Calculated properties

In2 K1 O3 (space group I4/mmm, No. 139) by r2SCAN → density 4.96 g/cm³, energy above competing phases 95 meV/atom, cohesive energy 3.99 eV/atom
B2 Be4 Co3 (space group P-62m, No. 189) by r2SCAN → density 5.64 g/cm³, energy above competing phases 73 meV/atom, cohesive energy 4.83 eV/atom, states at Fermi level 0.40 per eV per atom
Li3Ti2O5 (space group Immm) by r2SCAN+U → density 3.77 g/cm³, energy above competing phases 31 meV/atom, states at Fermi level 0.11 per eV per atom
Li1 Lu1 O6 Ti2 (space group R3, No. 146) by r2SCAN → density 5.59 g/cm³, energy above competing phases 27 meV/atom, cohesive energy 6.57 eV/atom
Cu1 O3 Ta1 (space group R-3c, No. 167) by r2SCAN+U → density 8.78 g/cm³, energy above competing phases 47 meV/atom
HfTa2VRe4 (space group R-3m) by r2SCAN → density 17.46 g/cm³, energy above competing phases 65 meV/atom, cohesive energy 7.48 eV/atom, states at Fermi level 0.53 per eV per atom
Cd3 Na2 O6 Sn1 (space group P3112, No. 151) by r2SCAN → density 6.55 g/cm³, energy above competing phases 4 meV/atom, cohesive energy 3.73 eV/atom
orthorhombic Sb2S3 by r2SCAN+rVV10 → density 4.56 g/cm³, energy above competing phases -68 meV/atom, cohesive energy 3.28 eV/atom [measured: density = 4.63 g/cm³ (stibnite, specific gravity of mineral), cohesive energy = 3.12 eV per atom (heats of formation)]